compound; symmetry; theory; average polar optical phonon energy ħω_po [meV]; average phonon energy [meV]
ZnTiO3 (zinc metatitanate); Cmc21; DFT (r2SCAN); 66; 44
orthorhombic CaTiO3; Pnma; DFT (r2SCAN); 89; 43